r2SCAN+SOC gives CoGe2 in Cmce, no. 64 (-1.5% biaxial strain in the (001) plane) a density of states within about 0.4 eV of the Fermi energy of 0.379 states/eV per atom.